## clean silicon (100) surface with p(2×2) dimer buckling, band of the Si-Cl stretch of Cl bonded to Si (one mode per cell) at the reacting site after the step SiMe3Cl → SiMe3* + Cl*, 1.2 nm² cell
r2SCAN+rVV10 results
remark: the product may have lower forms
harmonic wavenumber: 512 cm-1
harmonic wavenumber with D in place of H: 511 cm-1

## amorphous In-Zn-O with In:Zn = 2:1, O atom (neighbours In at 2.04 Å (which has 6 O), In at 2.05 Å (5 O), In at 2.11 Å (5 O)), defect-free, quenched sample 8
DFT (r2SCAN) results
remark: not checked against measurements; a learned potential made the glass
initial-state O 1s binding-energy shift (relative to its element's mean in the defect-free film): -0.46 eV

## diamond-cubic Ge (Fd-3m), Hg on Ge's site, at the measured lattice, charge 0, spin 1, about C3v symmetry, nucleus: Ge with 3 Ge at 2.42 to 2.44 Å and 1 Hg at 2.57 Å, 2.57 Å from the atom with the most spin, mean of 3 alike
r2SCAN on HSE06 geometries results
remark: the ground state is unsure; probably depends on the cell's size; sensitive to the k-mesh
net spin on the atom (in its Voronoi cell): 0.164 electrons

## isolated slab with 5 metal-atom layers built from bulk antipolar Pbca HfO2 in the (211) orientation, indexed on a 10.0 × 5.2 × 5.0 Å cell, with 4 × (O replaced by NH) on each face per 89 Å² cell
r2SCAN+rVV10 results
remark: not checked against measurements
surface stress along the cell's 7.25 Å edge (positive if tensile): 3.59 N/m
surface stress perpendicular to the cell's 7.25 Å edge (positive if tensile): 2.93 N/m
magnitude of the shear surface stress along the cell's 7.25 Å edge: 0.08 N/m

## amorphous In-Ga-Zn-O (In:Ga:Zn = 1:2:1), O atom (bonded to 1 In, 2 Ga and 1 Zn at 1.86 to 2.23 Å), defect-free, quenched sample 5
LAK on r2SCAN geometries results
remark: such values missed their lab check; a learned potential made the glass
quadrupole coupling C_Q of ¹⁷O: 4.26 MHz

## interface model of monoclinic HfO2(001) on a-SiO2, Hf atom (bonded to 4 O at 1.94 to 2.23 Å and 1 Hf at 3.23 Å; 1.7 Å from the defect's centre; 1.0 Å into the monoclinic HfO2 from the interface) at an O vacancy (charge 0; 0.8 Å into the monoclinic HfO2 from the interface) in a stack
HSE06 ΔSCF results
remark: atoms' shifts narrowly missed their lab check; one small model of the interface; the frozen core made Hf's shifts 21% too large in test molecules
core-level Hf 4f binding-energy shift (relative to the mean line inside the monoclinic HfO2 without the defect): -0.77 eV

## the reaction cyclo[C(CH3)CH2CH2CH2CH2]* → cyclo[C(CH3)CH2CH2CH2CH]* + H* on Si-terminated HfSi(210) (axes b < c < a)
r2SCAN+rVV10//rev-vdW-DF2 results
remark: the same calculation in rev-vdW-DF2 missed its lab check
activation barrier from the adsorbed reactant: 0.51 eV

## m-ZrO2(010) with TiN(001) top and bottom electrodes and 5.5 additional O atoms per nm², N atom (bonded to 6 Ti at 2.04 to 2.26 Å; 2.0 Å from the defect's centre; 4.3 Å into the electrode from the electrode's other outer plane) at interstitial H (3.3 Å into the electrode from the electrode's outer plane) in a stack
PBEsol ΔSCF on r2SCAN geometries results
remark: atoms' shifts narrowly missed their lab check; one small model of the interface; a lower structure may be missing
core-level N 1s binding energy (from the Fermi level, calibrated to one measured line): 397.29 eV
core-level N 1s binding-energy shift (relative to the mean line inside the electrode without the defect): -0.11 eV
initial-state part of the N 1s shift (relative to the mean line inside the electrode without the defect): -0.03 eV
final-state (screening) part of the N 1s shift (relative to the mean line inside the electrode without the defect): -0.08 eV

## TiO2(101) (anatase, clean surface), N atom (in C8H24N4Ta; bonded to 2 C and Ta, and to Ti of the surface; one of 3 alike) of the adsorbed product of the step Ta(NMe2)5 → Ta(NMe2)4* + NMe2*, coverage 0.86 per nm²
r2SCAN ΔSCF on r2SCAN+rVV10 geometries results
remark: its lab check passed, but had no case like this; the product may have lower forms
core-level N 1s binding energy (from the vacuum level of the adsorbate-free surface, calibrated to one measured line): 403.63 eV

## hydrogenated amorphous silicon-carbon alloy (a-SiC:H) with 42 at.% H (model composition Si40C44H60), reaction Si-Si + HBr → Si-Br + H-Si of one molecule with one Si-Si bond, at one 2.39 Å bond picked as typical, with the attacked Si bonded to 1 H, 2 C and 1 Si, and the leaving Si to 2 C and 2 Si at angles of 95°, 115° and 130° to the bond
transition-state theory on r2SCAN+rVV10 results
remark: not checked against measurements; the glass is a bond-switching model; the highest of 2 saddles; no tunnelling or back reaction
log10 of the prefactor in s⁻¹ (including the zero-point term, 900 °C): 13.1

## amorphous In-Ga oxide (In:Ga = 1:1), O atom (bonded to 3 Ga; 2.53 Å from the defect) at interstitial H (charge -1; as H on metal; nearest metals Ga at 1.7 Å, In at 1.9 Å, Ga at 2.9 Å, Ga at 3.0 Å and In at 3.5 Å)
LAK on r2SCAN geometries results
remark: such values missed their lab check; a learned potential made the glass; usually not the lowest form at this charge
quadrupole coupling C_Q of ¹⁷O: 4.39 MHz

## amorphous In-Ga-Zn oxide (In:Ga:Zn = 2:1:3), O atom (bonded to 2 In and 1 Ga; 2.89 Å from the defect) at interstitial H (charge -1; as H on metal; nearest metals Zn at 1.6 Å, In at 1.9 Å, Zn at 2.4 Å, Zn at 2.5 Å and Ga at 2.9 Å)
DFT (r2SCAN) results
remark: not checked against measurements; a learned potential made the glass; usually not the lowest form at this charge; without the cell's charged background, about 0.2 eV higher per unit of positive charge; with the core hole its sign may differ
initial-state O 1s binding-energy shift (relative to its element's mean in the defect-free film): -0.27 eV
initial-state O 1s binding-energy shift (relative to the same atom without the defect): 0.00 eV

## elementary step SiI2N(CH3)2* → N(CH3)2* + SiI2* over Si/Ti-terminated C54-TiSi2(131) with lattice axes ordered a < b < c
harmonic transition-state theory on RPBE//rev-vdW-DF2 results
remark: an adsorbate has partly split; further bonds break past the saddle
log10 of the forward rate constant in s⁻¹ (200 °C): 8.6
log10 of the forward rate constant in s⁻¹ (300 °C): 9.6
log10 of the forward rate constant in s⁻¹ (400 °C): 10.2

## bare Cu2O(111), C atom (in C3H7Cl2Si; bonded to 3 H and C) of reacted Si(nPr)Cl3 (split into C3H7Cl2Si (on Cu and O) and Cl (on Cu)), coverage 0.81 per nm²
r2SCAN ΔSCF on r2SCAN+rVV10 geometries results
remark: not checked against measurements; another termination may be more stable; the surface is metastable, as it has a lower form; includes a rearrangement of the slab; other products may be lower
core-level C 1s binding-energy shift (relative to C bonded to 3 H and C in gaseous Si(nPr)Cl3): -1.07 eV
initial-state part of the C 1s shift (relative to C bonded to 3 H and C in gaseous Si(nPr)Cl3): 0.82 eV
final-state (screening) part of the C 1s shift (relative to C bonded to 3 H and C in gaseous Si(nPr)Cl3): -1.89 eV

## CuCl2(001), reaction Cu(CF3COO)* + Cl* + CF3COOH(g) → Cu(CF3COO)2* + HCl(g) at a top Cu atom (originally bonded to 4 Cl), 1.67 nm² cell
HSE06-D3(BJ)//r2SCAN+rVV10 results
remark: not checked against measurements; a lower magnetic state may exist
reaction energy of the ligand's uptake: 0.65 eV

## regular Si-N bond at the nitrogen-treated SiO2/4H-SiC interface, polar faces, 1.2 Å into the 4H-SiC from interface 2, the C face, (000-1), of 4H-SiC against nitrided SiO2, total charge 0, reaction: Si-N + H2 → Si-H + H-N
RPBE results
remark: one path at one site in one model; not checked against measurements
forward barrier: 1.76 eV
reverse barrier: 0.59 eV
reaction energy (final less initial state): 1.17 eV